Calculations on Ta4As3 (C2/m) with r2SCAN+rVV10 yield a median-to-maximum ratio of the plasma frequencies along the three principal axes of 0.70, a total solar absorptance of a smooth, flat surface of 48 %, a visible light transmittance of a film 10 nm thick of 27 %, a localized surface plasmon resonance quality factor −ε1/ε2 at 633 nm of 0.00, a reflectance R at λ = 633 nm of 49 % and a 633 nm reflectivity contrast between light polarizations of 7 points.
With r2SCAN, we obtain for 1T-Nb2CS2 a median-to-maximum ratio of the plasma frequencies along the three principal axes of 1, a total solar absorptance of a smooth, flat surface of 53 %, a visible light transmittance of a film 10 nm thick of 40 %, a localized surface plasmon resonance quality factor −ε1/ε2 at 633 nm of 0.00, a reflectance R at λ = 633 nm of 32 % and a 633 nm reflectivity contrast between light polarizations of 17 points.